Calculations on LiSrBi (Pnma) (carriers: holes) with HSE06 without spin-orbit coupling, at 300 K yield a hole density-of-states effective mass (HSE06, no SOC) of 0.36 m_0. With HSE06 without spin-orbit coupling, at 300 K, we obtain for CdSiAsP (Cc) (carriers: holes) a hole density-of-states effective mass (HSE06, no SOC) of 0.37 m_0. With HSE06 without spin-orbit coupling, at 300 K, we obtain for Ca2VN3 (C2/c) (carriers: holes) a hole density-of-states effective mass (HSE06, no SOC) of 2.39 m_0.